gas-phase reaction NI → N + I by PBE0-D3(BJ) => R(N-I_LG) in the reactant, LG = leaving group 1.953 Å, Σ(Wiberg-Mayer bond orders) to the leaving ligand 1.49, relaxed bond stiffness (inverse compliance) of the bond being cleaved 305 N/m, total Bader charge of the departing ligand in the reactant complex 0.42 e, electronic dissociation energy to unrelaxed fragments 210 kJ mol⁻¹